clean Si(001)-(2×1) surface, reaction GeH4(g) → GeH3* + H* (dissociative adsorption) at neighbouring atoms of two dimers in one row (bare Si and bare Si), 2.36 nm² slab cell | RPBE//r2SCAN+rVV10 (remark: not checked against measurements) | E_ads before reaction (negative = bound) -0.04 eV | energy of reaction from isolated reactants to product, at the best site identified -1.48 eV